Compound  Symmetry  Case  Functional  Calculated band gap [eV]  experiment
calcium difluoride (CaF₂)  Fm3̄m, No. 225  (311) slab, 9.8 Å thick layer  GGA-PBEsol  6.01  bulk CaF2 (fluorite, Fm-3m): band gap 12.11 eV (298 K)